Crystal & Symmetry & Case & Method & Remark & Result \\
\hline
MgZrCo4 & F-43m & Al substituting for Mg, 1 in 4 & GGA-PBEsol & - & density of states within about 0.4 eV of the Fermi energy 1.220 states/eV per atom; DOS spin polarization near E$_F$ -40.00 %; largest atomic spin magnetic moment 0.870 μ_B \\
Pd4Ge & Cmmm & (100) surface, 4.0 Å film & rev-vdW-DF2 & doubtful: it includes the strain energy of another functional's geometry & surface energy σ 1.48 J/m2 \\
TiCo4Cu & F-43m & - & r²SCAN & doubtful & density of states within about 0.4 eV of the Fermi energy 0.897 states/eV per atom; DOS spin polarization near E$_F$ -56.27 %; largest atomic spin magnetic moment 1.623 μ_B \\
Ba2SrZn & - & (110) film, about 8 Å thick & optB88-vdW & - & density of states within about 0.2 eV of the Fermi energy 1.089 states/eV per atom \\
Ir$_3$Zn & I4/mmm & Ag-for-Zn substitution, substitution level 1/8 & PET-OMAD-S (machine-learned potential) & - & substitution energy 1.60 eV \\
NaCl-type YBi & - & - & r²SCAN & - & bulk elastic modulus 58 GPa \\
FeSi-type RuSi & P213 & Pt substituting for Ru, 1 in 16 & LAK & doubtful: the moment doesn't fit the electron count, so bands are partly filled on this k-mesh & total magnetization of the cell 1.001 μ_B; largest atomic spin magnetic moment 0.147 μ_B \\
β-Nb$_2$C & P$\bar{3}$1m & Sr-for-Nb substitution, substitution level 1/18 & GGA-PBEsol & - & substitution energy 4.73 eV \\
YScCTe & P6$_3$mc & neutral C interstitial, 32-atom supercell, referenced to the pure elements & PET-OMat-S (machine-learned potential) & - & ΔE$_f$ 0.38 eV \\
Ga$_2$SeS & - & neutral S-on-Ga antisite (next to 1 Ga, 2 S and 1 Se) in a sheet, 32-atom supercell & r2SCAN+D3(BJ)-ATM & doubtful & ionisation energy 5.85 eV \\
TiFeNiAl & F$\bar{4}$3m & - & r²SCAN & - & density of states within about 0.4 eV of the Fermi energy 0.441 states/eV per atom; DOS spin polarization near E$_F$ 53.44 %; largest atomic spin magnetic moment 1.178 μ_B \\
Sr$_2$Ca$_2$In$_2$N & I4$_1$/amd & - & MACE-MPA-0 (machine-learned potential) & - & lowest zone-centre optic mode frequency (negative when imaginary) 52.37 cm⁻¹ \\
Mg4Hg4SeSTe6 & Cm & - & r2SCAN+rVV10 & - & computed energy band gap 0.00 eV \\
Au$_4$Ag$_3$Al & P4/mmm & neutral vacant Au site (12-fold site), 32-atom supercell, referenced to the pure elements & r²SCAN & - & ΔE$_f$ 0.84 eV \\
K$_4$AuCl$_3$ & Pm$\bar{3}$m & Se-for-Cl substitution, substitution level 1/12 & GGA-PBEsol & - & total magnetization of the cell 1 μ_B; largest atomic spin magnetic moment 0.719 μ_B \\
Sc4Ru2NiGa & R-3m & Ti substituting for Sc (next to 3 Ga, 1 Ni, 4 Ru and 6 Sc), 1 in 16 & GGA-PBEsol & - & substitution energy 0.06 eV \\
CdZnSiO$_4$ & P2/m & - & GGA-PBEsol & - & G$_{VRH}$ 68.68 GPa; E$_{VRH}$ 184.4 GPa; isotropic Poisson ratio (VRH) 0.342; longitudinal sound speed in the polycrystalline material 6.689 km/s; isotropic aggregate V$_S$ 3.276 km/s; Debye temperature from elastic wave velocities 508.4 K \\
Zn3STe2 & P63mc & - & GW (G₀W₀@r2SCAN) & - & computed largest E$_g$ near the Fermi energy 1.520 eV; computed ε(lowest unoccupied) − ε(highest occupied) 1.520 eV \\
La5Pb2O12 & C2/m & - & MACE-MPA-0 (machine-learned potential) & - & bulk elastic modulus 117 GPa \\
MgPb$_2$I$_6$ & C2/m & 2D slab, number of layers: 2 & rVV10 & - & ionisation energy 6.18 eV \\
In7NP6 & Imm2 & neutral P-on-In antisite (site 4 of 4), 28-atom cell & r²SCAN & - & avg. 1NN radial relaxation around the defect (+ outward, − inward) -0.029 Å; largest displacement of a host atom 0.699 Å \\
2H-ScCuO$_2$ & P6$_3$/mmc & vanadium-for-Sc substitution, substitution level 1/8 & GGA-PBEsol & - & substitution energy 3.71 eV \\
(1 0 0) Li$_2$HgHF$_6$ surface & C2/m & thickness t = 11.2 Å & HSE03+SOC & doubtful: the gap is so narrow that the bands may be crossed or inverted & computed energy band gap 0.05 eV \\
Zn4SnGeO8 & C2/m & neutral O vacancy (next to 1 Ge and 3 Zn), 28-atom cell, from the pure elements & LDA & doubtful: it includes the strain energy of another functional's geometry & ΔE$_f$ 4.49 eV \\